* Si(100)-(2×1), with one H on each dimer atom, etch step (*Si)2SiCl2 → the surface without it + SiCl2(g) (SiCl2 leaving; once the site has reacted with 1 HCl), 1.18 nm² cell: transition-state theory on rev-vdW-DF2//r2SCAN+rVV10 (remark: r2SCAN+rVV10 missed its lab check on barriers; a spin crossing wasn't calculated; its electronic state is in doubt; the products lie above the transition state; the saddle may be that of another motion) log10(k/s⁻¹) for barrier crossing at 25 °C -28.9, log10(k/s⁻¹) for barrier crossing at 250 °C -10.2, log10(k/s⁻¹) for barrier crossing at 600 °C -0.2
* a-SiO2 with 4.1 OH/nm², reaction O-H* + O-MoOCl3* → (O)2MoOCl2* + HCl (later ligand exchange; following O-H* + MoOCl4 → O-MoOCl3* + HCl; the grafted Mo is bonded to one O and one OH of the surface), 1.45 nm² cell: transition-state theory on rev-vdW-DF2//r2SCAN+rVV10 (remark: r2SCAN+rVV10 missed its lab check on barriers; one patch of a glass that a learned potential made) log10(k/s⁻¹) at 100 °C -0.1, log10(k/s⁻¹) at 200 °C 2.5, log10(k/s⁻¹) at 300 °C 4.3, log10(k/s⁻¹) at 400 °C 5.5